Calculated properties

Hf3Pb (space group P63/mmc) / r2SCAN / density of states within about 0.4 eV of the Fermi level: 0.825 states/eV per atom